First-principles data

formula  space group  case  functional  remark  result
Al$_{2}$Ni$_{3}$Pd$_{6}$Pt$_{5}$  C2, #5  -  r²SCAN  doubtful  average DOS within approximately ±0.4 eV of the Fermi level 0.779 states/eV per atom
As$_{3}$SbTe$_{6}$  P2$_{1}$/m, #11  Pb substitutional on Sb (PbSb), substitution level 1/4  rVV10  -  substitutional energy -0.20 eV
CsFeF4  Pbcm  Ba substituting for Cs, 1 in 4  PBEsol+U  not the ground state  total spin moment m$_{s}$ of the cell 19 μB; maximum local spin moment 4.449 μB
BiC$_{6}$N$_{12}$Y$_{3}$  R3, #146  -  MACE-MPA-0 (machine-learned potential)  -  shear modulus (VRH average) 22.98 GPa; modulus of elasticity (Hill average) 63.15 GPa; maximum phonon frequency at Γ (simulation cell) 2268 cm^-1; excess enthalpy over a mechanical mixture of R$\bar{3}$c Y$_{2}$C$_{3}$N$_{6}$ and R$\bar{3}$c Bi$_{2}$C$_{3}$N$_{6}$ -5.997 meV per atom; polycrystalline Poisson's ratio ν (Hill average) 0.374; speed of sound (longitudinal, polycrystalline) 5.928 km s⁻¹